Calculated properties

At the r2SCAN+rVV10 level, an S vacancy plus Cl close to the interface between amorphous HfO2 and a WS2 monolayer (interface 1, 1.5 Å deep in the monolayer WS2) (remark: one site in one model; one charge is only metastable; includes a wider rearrangement of the stack; its depth differs with its charge; the same calculation in HSE06 missed its lab check) shows a (-2/-3) charge transition level above the VBM of monolayer WS2 of 1.83 eV.